Computed values

When interstitial Fe in monoclinic HfO2 (P21/c) (charge +1, spin 3/2, about Ci symmetry, nucleus: O with 4 Hf at 2.17 to 2.27 Å, 2.61 Å from the atom with the most spin, mean of 2 alike) is calculated with HSE06, the smallest-magnitude principal value of the ¹⁷O hyperfine tensor is -4.24 MHz, the ¹⁷O principal hyperfine coupling constant (middle by magnitude) is -4.31 MHz, the largest-magnitude principal value of the ¹⁷O hyperfine tensor is -8.75 MHz and the A_iso^core(¹⁷O) is 0.79 MHz.

We ran HSE06 on a Cu-for-Si substitution in alpha-quartz SiO2 (charge -1, spin 1, about C2 symmetry, nucleus: O with 1 Si at 1.58 Å and 1 Cu at 1.81 Å, 1.81 Å from the atom with the most spin, mean of 2 alike) and found that its smallest-magnitude principal value of the ¹⁷O hyperfine tensor is -3.47 MHz, its ¹⁷O principal hyperfine coupling constant (middle by magnitude) is -9.51 MHz, its largest-magnitude principal value of the ¹⁷O hyperfine tensor is -36.9 MHz and its A_iso^core(¹⁷O) is 10.9 MHz.

We ran HSE06 on a vacancy of O in alpha-Al2O3 (R-3c) (charge +1, spin 1/2, about C2 symmetry, nucleus: O with 4 Al at 1.83 to 2.02 Å, 3.48 Å from the atom with the most spin, mean of 2 alike) and found that its smallest-magnitude principal value of the ¹⁷O hyperfine tensor is -9.16 MHz, its ¹⁷O principal hyperfine coupling constant (middle by magnitude) is -9.19 MHz, its largest-magnitude principal value of the ¹⁷O hyperfine tensor is -16.2 MHz and its A_iso^core(¹⁷O) is 1.53 MHz.

When Cu on Ga's site in β-Ga2O3 (C2/m) (charge -1, spin 1/2, on the Ga site with 6 O at a mean 2.00 Å, about C1 symmetry, nucleus: O with 2 Ga at 1.80 to 1.89 Å and 1 Cu at 2.05 Å, 2.05 Å from the atom with the most spin) is calculated with HSE06, the smallest-magnitude principal value of the ¹⁷O hyperfine tensor is -11.6 MHz, the ¹⁷O principal hyperfine coupling constant (middle by magnitude) is -11.7 MHz, the largest-magnitude principal value of the ¹⁷O hyperfine tensor is -29.9 MHz and the A_iso^core(¹⁷O) is 4.24 MHz.

When an oxygen–hafnium divacancy in zircon-type HfSiO4 (charge -3, spin 1/2, about Cs symmetry, nucleus: O with 1 Si at 1.58 Å and 1 Hf at 1.97 Å, 3.5 Å from the atom with the most spin, mean of 2 alike) is calculated with HSE06, the smallest-magnitude principal value of the ¹⁷O hyperfine tensor is -2.13 MHz, the ¹⁷O principal hyperfine coupling constant (middle by magnitude) is -2.19 MHz, the largest-magnitude principal value of the ¹⁷O hyperfine tensor is -6.11 MHz and the A_iso^core(¹⁷O) is 0.85 MHz.

We ran HSE06 on W on In's site next to a vacancy of Ga in InGaZnO4 (P2/m) (Ga and Zn ordered in rows, charge +2, spin 1, on the In site with 6 O at a mean 2.19 Å, about C1 symmetry, nucleus: O with 2 Zn at 1.96 to 1.97 Å and 1 Ga at 2.16 Å, with the most spin) and found that its smallest-magnitude principal value of the ¹⁷O hyperfine tensor is 39.9 MHz, its ¹⁷O principal hyperfine coupling constant (middle by magnitude) is 40.1 MHz, its largest-magnitude principal value of the ¹⁷O hyperfine tensor is -154 MHz and its A_iso^core(¹⁷O) is 55.3 MHz.

We ran HSE06 on N on O's site in HfZrO4 (Pc) (polar orthorhombic phase, Hf and Zr in alternate (001) planes, charge 0, spin 1/2, on the O site with 2 Hf and 1 Zr at a mean 2.11 Å, about C1 symmetry, nucleus: O with 2 Zr at 2.03 to 2.15 Å and 1 Hf at 2.13 Å, 2.82 Å from the atom with the most spin) (remark: this charge is never the stable one) and found that its smallest-magnitude principal value of the ¹⁷O hyperfine tensor is -5.16 MHz, its ¹⁷O principal hyperfine coupling constant (middle by magnitude) is -5.26 MHz, its largest-magnitude principal value of the ¹⁷O hyperfine tensor is -17.6 MHz and its A_iso^core(¹⁷O) is 3.20 MHz.

We ran HSE06 on an O-site vacancy next to a B-for-Si substitution in sinoite (Si2N2O) (charge 0, spin 1/2, about C1 symmetry, nucleus: O with 2 Si at 1.62 Å, 3.71 Å from the atom with the most spin) and found that its smallest-magnitude principal value of the ¹⁷O hyperfine tensor is -4.08 MHz, its ¹⁷O principal hyperfine coupling constant (middle by magnitude) is -4.19 MHz, its largest-magnitude principal value of the ¹⁷O hyperfine tensor is -5.24 MHz and its A_iso^core(¹⁷O) is 0.14 MHz.

We ran HSE06 on an In-site vacancy next to a Sn-for-In substitution in c-In2O3 (charge -1, spin 1/2, on the In site with 6 O at a mean 2.18 Å and the In site with 6 O at a mean 2.19 Å, about C1 symmetry, nucleus: O with 4 In at 2.17 to 2.26 Å, 2.73 Å from the atom with the most spin) (remark: this charge is never the stable one) and found that its smallest-magnitude principal value of the ¹⁷O hyperfine tensor is 3.75 MHz, its ¹⁷O principal hyperfine coupling constant (middle by magnitude) is 3.97 MHz, its largest-magnitude principal value of the ¹⁷O hyperfine tensor is -22.2 MHz and its A_iso^core(¹⁷O) is 7.22 MHz.

We ran HSE06 on a Fe-for-Sn substitution in rutile SnO2 (P42/mnm, no. 136) (charge +1, spin 3/2, about D2h symmetry, nucleus: O with 1 Fe at 1.90 Å and 2 Sn at 2.12 to 2.15 Å, 1.9 Å from the atom with the most spin, mean of 4 alike) (remark: the ground state is unsure) and found that its smallest-magnitude principal value of the ¹⁷O hyperfine tensor is 7.01 MHz, its ¹⁷O principal hyperfine coupling constant (middle by magnitude) is -7.79 MHz, its largest-magnitude principal value of the ¹⁷O hyperfine tensor is -16.3 MHz and its A_iso^core(¹⁷O) is -0.81 MHz.